First-principles data

## Σ3 (441)/(225)[1-10] asymmetric tilt grain boundary in CsCl-type RhAl
GGA-PBEsol results
remark: not checked against measurements
work of separation (W_sep): 3.23 J m-2

## Σ33 (118)/[1-10] symmetric tilt boundary of bcc-Nb
RPBE results
remark: not checked against measurements
work of separation (W_sep): 3.54 J m-2